Calculated properties

[HSE06 (relaxed in HSE06)] F_O in amorphous In-Ga-Zn-O (In:Ga:Zn = 2:1:3), at an O site originally bonded to Ga at 1.86 Å, Zn at 1.99 Å, Zn at 2.07 Å, In at 2.24 Å (remark: a learned potential made the glass; not checked against measurements; one site in one model): Fermi level, counted upwards from the conduction band minimum, at which the ion takes two electrons and parts into a neutral O vacancy and a distant ion (charge +1) = 0.00 eV
[r²SCAN+rVV10//rev-vdW-DF2] loss of one Cl atom from adsorbed BH₂Cl to the Rh(100) surface, leaving BH₂* and Cl* (remark: not checked against measurements): reaction energy (each species adsorbed separately) = -1.51 eV
[harmonic transition-state theory on optB88-vdW//rev-vdW-DF2] N₂H₄* → NH₂NH* + H* step on ruthenium(0001) carrying 3.1 preadsorbed N,N'-dimethylacetamidinate (Me-amd) ligands per nm², 1.59 nm² cell, Me-amd: N,N'-dimethylacetamidinate (remark: the same calculation in rev-vdW-DF2 missed its lab check on clean surfaces' barriers; any barrier to entering the layer is left out): log10 of the reaction probability per collision from the gas (300 °C, if the layer doesn't block it) = -4.0
[HSE06 ΔSCF on r²SCAN+rVV10 geometries] clean monoclinic HfO₂(1̄11) surface, N atom (in C9H17HfN2; bonded to 2 C and Hf, and to Hf of the surface; one of 2 alike) of the adsorbed product of the step HfCp(NMe2)3 → Hf(C5H5)(NMe2)2* + NMe2*, coverage 0.76 per nm² (remark: not checked against measurements; the product may have lower forms): core-level N 1s binding-energy shift (relative to N bonded to 2 C and Hf in gaseous HfCp(NMe2)3, a mean over 3 such atoms) = 0.52 eV